Computed values

According to PBEsol on HSE06 geometries, arsenic at the oxygen position in zincite (ZnO) (charge 0, spin 1/2, about Cs symmetry, nucleus: Zn with 3 O at 1.95 to 1.97 Å and 1 As at 2.33 Å, 2.33 Å from the atom with the most spin) has a quadrupole coupling constant of ⁶⁷Zn of 12.8 MHz and an atomic spin population (Voronoi partitioning) of 0.040 electrons.

According to PBEsol on HSE06 geometries, W on In's site next to a vacancy of Ga in InGaZnO4 [P2/m] (Ga and Zn ordered in rows, charge +1, spin 1/2, on the In site with 6 O at a mean 2.19 Å, about C1 symmetry, nucleus: Zn with 4 O at 1.95 to 2.00 Å, 1.96 Å from the atom with the most spin) (remark: not fully relaxed) has a quadrupole coupling constant of ⁶⁷Zn of -6.73 MHz and an atomic spin population (Voronoi partitioning) of 0.023 electrons.